RPBE ΔSCF on r2SCAN+rVV10 geometries gives a surface Ru atom (bonded to 6 Al and 4 Ru, and to Cl of the adsorbate; level with the adsorbate-free surface's top heavy atom) beside intact adsorbed WOCl4 on bare RuAl(110) (coverage 1.00 per nm²) (remark: its lab check passed, but had no case like this; at best metastable, as a reacted form is lower) a core-level Ru 3d5/2 binding-energy shift (relative to the substrate's own line) of -0.11 eV.